* Bi₂S₂Se, neutral Bi-on-S antisite in a sheet, 35-atom cell, from the pure elements: MACE-MPA-0 (machine-learned potential) defect formation energy 1.08 eV
* TiWN2 (P3m1), neutral Ti vacancy (site 2 of 2), 32-atom cell, from the pure elements: r2SCAN+SOC defect formation energy 2.82 eV
* intermetallic Y₄RuIr₂ (R3̄m), neutral Y vacancy (7-fold site), 28-atom cell, from the pure elements: vdW-DF (remark: doubtful: it includes the strain energy of another functional's geometry) defect formation energy 3.58 eV
* Zr₃SSe₄Te (P3m1), neutral Te-on-Se antisite (site 3 of 4), 36-atom cell, from the pure elements: r2SCAN+D3(BJ) defect formation energy 0.84 eV